DFT results

| Compound | Space group | Case | Theory | Remark | Result | experimental value |
|---|---|---|---|---|---|---|
| Cr2Sn3Ge | Amm2 | - | r²SCAN | - | formation energy per atom 0.51 eV/atom | - |
| HfAu | P4/nmm | - | r²SCAN | without LO-TO splitting | highest-frequency Γ mode without LO–TO splitting 162 1/cm | - |
| Zr2TiSiO8 | Imm2 | - | PBEsol0 | - | calculated electronic band gap 4.69 eV | - |
| stannite-type CdCu2GeTe4 | - | - | vdW-DF-cx | doubtful: it includes the strain energy of another functional's geometry | formation energy per atom -0.08 eV/atom | - |
| CaYNO | P4/mmm | - | SevenNet-0 (machine-learned potential) | - | formation energy per atom -2.29 eV/atom | - |
| Mo4Se5STe2 | P1 | - | rVV10 | - | wavenumber of the lowest-lying optical phonon at the Brillouin zone centre (negative if imaginary) 87.76 1/cm | - |
| CdAuZr2 | P4mm | - | SevenNet-0 (machine-learned potential) | - | volume 21.2 Å³ per atom | - |
| W2NbTaC3 | R3m | - | rev-vdW-DF2 | doubtful: it includes the strain energy of another functional's geometry | formation energy per atom -0.25 eV/atom | - |
| CuAl2-type Ta2Ni | I4/mcm | +3% biaxial strain in the (001) plane | r2SCAN+SOC | - | calculated electronic band gap 0.00 eV | unstrained Ta2Ni (C16, I4/mcm): band gap = 0 eV (a metal, no gap) |
| Cu3YLa2O6 | C2/m | - | PBEsol+U | doubtful: it includes the strain energy of another functional's geometry | E_mix (ref. YCuO2 and LaCuO2, both R-3m) 9.304 meV/atom | - |
| tantalum nitride (TaN) | P-62m | - | PBEsol | - | formation energy per atom -1.34 eV/atom | TaN (phase not stated): formation enthalpy = -252.3 kJ/mol (298 K) |
| NiLi2O2 | Immm | - | rev-vdW-DF2 | - | calculated min. direct gap 1.118 eV | - |